r2SCAN+SOC run on La2Ni5Pt5 (#47) finished: MAE per unit volume = 0.22 MJ/m³, magnetocrystalline anisotropy (MCA) = 0.056 meV per magnetic atom, spin magnetization μ₀M = 0.19 T
r2SCAN+SOC run on Hf3Mn2In3 (#189) finished: MAE per unit volume = 2.31 MJ/m³, magnetocrystalline anisotropy (MCA) = 1.1 meV per magnetic atom, magnetocrystalline anisotropy field μ₀H_A = 16 T, magnetic hardness parameter = 4.79, theoretical maximum energy product = 25 kJ/m³, spin magnetization μ₀M = 0.36 T